First-principles data

Q: What does HSE06 on r²SCAN geometries give for an O atom (neighbours Zn at 1.95 Å (which has 5 O), Ga at 2.06 Å (5 O), In at 2.10 Å (5 O), In at 2.21 Å (6 O); 2.57 Å from the defect) at an O vacancy with one H 2.9 Å away (charge 0; as H on metal; the missing O was bonded to 3 In and 1 Ga; the metals nearest to the vacant site are In at 1.8 Å, In at 2.2 Å, Ga at 2.2 Å, In at 3.4 Å and In at 3.6 Å) in InGaZnO<sub>4</sub> with an amorphous structure (remark: a learned potential made the glass; it may ionize in a larger cell; this form is never the stable one in HSE06)?
A: The spin-up minus spin-down s-electron count in the atomic PAW sphere is 0.004 electrons and the p spin population ρ<sub>p</sub> inside the atom's PAW sphere is 0.049 electrons.